DFT results

With PET-OMAD-S (machine-learned potential), we obtain for vanadium replacing Mo in orthorhombic Al12Mo2NbTa (Pmmm) (sublattice concentration 1/4) a substitutional energy of -0.08 eV.
With PBE, we obtain for Hf_Ti (site 1 of 2) in trigonal C3Si2Ti (P3m1) (sublattice concentration 1/8) (remark: doubtful: it includes the strain energy of another functional's geometry) a substitutional energy of 0.40 eV.
With PBE, we obtain for As_Te in trigonal tellurium (1-in-27 doping, with +1.2% equibiaxial strain parallel to (0001)) (remark: doubtful: it includes the strain energy of another functional's geometry) a substitutional energy of 0.21 eV.
With MACE-MPA-0 (machine-learned potential), we obtain for Pb substituting for Ga in In3AlGa2P3As3 (Cm) (1 in 8) a substitutional energy of 1.05 eV.
Calculations on C_N (site 2 of 6) in triclinic Al2GaIn3N6 (P1) (sublattice concentration 1/12) with SCAN (remark: doubtful: it includes the strain energy of another functional's geometry) yield a substitutional energy of 3.79 eV.
Calculations on P_O (site 3 of 3) in rhombohedral Mg3O5Zn2 (R-3m) (sublattice concentration 1/20) with PBE (remark: doubtful: it includes the strain energy of another functional's geometry) yield a substitutional energy of 6.68 eV.
Calculations on F_O (site 2 of 3) in triclinic AlMnO3 (P-1) (sublattice concentration 1/18) with PBE yield a substitutional energy of -0.33 eV.
With r²SCAN+rVV10, we obtain for Nb substituting for Sn in ilmenite-type MnSnO3 (R-3) (1 in 8) a substitutional energy of -2.10 eV.
Calculations on As_Si in monoclinic Ge3Ni2Pd2Si (Pm) (sublattice concentration 1/4) with r²SCAN+rVV10 (remark: doubtful: it includes the strain energy of another functional's geometry) yield a substitutional energy of 0.41 eV.
With r²SCAN, we obtain for Ni_Ir (site 2 of 2) in tetragonal Ir3Pa (P4/mmm) (1-in-24 doping, with +2.4% equibiaxial strain parallel to (001)) a substitutional energy of 0.70 eV.
Calculations on In_Zn in tetragonal Cu2ZnSiSe4 (copper zinc silicon selenide) (I-4) (sublattice concentration 1/4) with PET-OMAD-S (machine-learned potential) yield a substitutional energy of 0.90 eV.
With PBE+D3, we obtain for Bi_Si in β-trisilicon tetranitride (sublattice concentration 1/12) (remark: doubtful: it includes the strain energy of another functional's geometry) a substitutional energy of 8.04 eV.
Calculations on Sb_Se in trigonal Ge2SeSnTe2 (P3m1) (sublattice concentration 1/4) with LAK (remark: doubtful: it includes the strain energy of another functional's geometry) yield a substitutional energy of 1.16 eV.
With r²SCAN+D3(BJ), we obtain for B_C (site 1 of 5) in trigonal SiC (carborundum) (P3m1) (sublattice concentration 1/20) (remark: doubtful: it includes the strain energy of another functional's geometry) a substitutional energy of 2.45 eV.
Calculations on Ge_Ga in tetragonal AlGaP2 (P-4m2) (sublattice concentration 1/8) with revPBE+D3(BJ) (remark: doubtful: it includes the strain energy of another functional's geometry) yield a substitutional energy of 1.67 eV.
Calculations on W_Mo in Mo (molybdenum) (sublattice concentration 1/32) with PBE yield a substitutional energy of -0.01 eV.
With LDA, we obtain for Si_As (site 4 of 6) in triclinic AlAs6In5 (P1) (sublattice concentration 1/12) (remark: doubtful: it includes the strain energy of another functional's geometry) a substitutional energy of 1.51 eV.
Calculations on Sb_Si (site 1 of 4) in monoclinic C5GeSi4Sn2 (Cm) (sublattice concentration 1/12) with PET-OMAD-S (machine-learned potential) yield a substitutional energy of 2.74 eV.
With SevenNet-0 (machine-learned potential), we obtain for Ga_Fe in cubic FeNiV6 (Pm-3) (sublattice concentration 1/4) a substitutional energy of 0.19 eV.
Calculations on Cl_S (next to 3 Re) in rhombohedral MoRe3S4Te4 (R3m) (sublattice concentration 1/8) with PBEsol yield a substitutional energy of 1.35 eV.
Calculations on Sb substituting for Ge in GeSiO4 (P-421m) (1 in 4) with PBEsol (remark: doubtful) yield a substitutional energy of 3.36 eV.
Calculations on Ge substituting for N in nitratine (NaNO3) (R-3c) (1 in 6) with PBEsol yield a substitutional energy of 0.21 eV.
With r²SCAN+D3(BJ), we obtain for Ga substituting for Si in Si4C3Ge (P-43m) (1 in 32) a substitutional energy of 0.95 eV.
Calculations on Bi_Ge in tetragonal C2GeSi (P-4m2) (sublattice concentration 1/8) with r²SCAN (remark: doubtful: it includes the strain energy of another functional's geometry) yield a substitutional energy of 4.91 eV.